First-principles data

Compound & Space group & System & Theory & Remark & Substitution energy [eV] \\
\hline
GeSb$_2$S$_2$Te$_2$ & R3m, No. 160 & Sn substitutional on Ge, 1 in every 4 substituted & DFT (LDA) & - & -0.29 \\
Sn$_3$GeO$_8$ & Pmmm, No. 47 & Ga substitutional on Sn (site 1 of 3), 1 in every 6 substituted & PET-MAD-S 1.6 (machine-learned potential) & - & 1.63 \\
GaAl$_5$As$_6$ & P3m1, No. 156 & In substitutional on Ga, 1 in every 4 substituted & PET-OMat-S (machine-learned potential) & - & 0.36 \\
In$_2$GaPAs$_2$ & Imm2, No. 44 & Zn substitutional on In (next to 4 As), 1 in every 10 substituted & DFT-PBE & - & 0.44 \\
TaNbVN$_3$ & R3, No. 146 & Bi substitutional on Ta, 1 in every 4 substituted & LAK & doubtful: it includes the strain energy of another functional's geometry & 7.81 \\
galena (lead sulfide) & - & As substitutional on S, 1 in every 16 substituted & DFT (LDA) & - & 1.61 \\
ZnSiCS & R3m & P substituting for C, 1 in 7 & DFT-PBE & - & -1.70 \\
cadmium indate & I4$_1$/amd, No. 141 & Zr substitutional on In, 1 in every 8 substituted & MS2 & doubtful: it includes the strain energy of another functional's geometry & -4.32 \\
WMoSi$_4$ & Fddd, No. 70 & Pb substitutional on Mo, 1 in every 4 substituted & vdW-DF-cx & doubtful: it includes the strain energy of another functional's geometry & 7.76 \\
Ga$_2$AlN$_3$ & P6$_3$mc, No. 186 & Hg substitutional on Ga (site 1 of 2), 1 in every 12 substituted & PBE+D3(BJ) & doubtful: it includes the strain energy of another functional's geometry & 5.18 \\
IGZO & R3m, No. 160 & Ti substitutional on Ga, 1 in every 4 substituted & MACE-MPA-0 (machine-learned potential) & - & -2.77 \\
ZrTi$_3$Si$_8$ & Cm, No. 8 & Hf substitutional on Ti (site 2 of 2), 1 in every 6 substituted & PW91 & doubtful: it includes the strain energy of another functional's geometry & 0.04 \\
MgCdCl4 & C2/m & Li substituting for Cd, 1 in 6 & PBE+D3 & doubtful: it includes the strain energy of another functional's geometry & 0.27 \\
Ga4TeSeS2 & P3m1 & Al_Ga defect (site 4 of 4), on 1 of 16 sublattice sites & vdW-DF-C09 & doubtful: it includes the strain energy of another functional's geometry & -0.54 \\
ζ′-Au$_5$Sn & - & Bi substitutional on Sn, 1 in every 4 substituted & DFT-PBE & doubtful & 0.42 \\
Ba$_3$SrNb$_2$O$_9$ & P$\bar{3}$m1, No. 164 & K substitutional on Ba (12-fold site), 1 in every 6 substituted & DFT-PBEsol & doubtful & 4.43 \\